Computed values

| Crystal | Symmetry | Functional | Lowest optical-branch frequency at the BZ center (negative for an imaginary mode) [cm⁻¹] |
|---|---|---|---|
| CdZnAl4O8 | F-43m | MACE-MPA-0 (machine-learned potential) | 152.2 |
| InAl2NP2 | I-4m2 | DFT-LDA | 81.91 |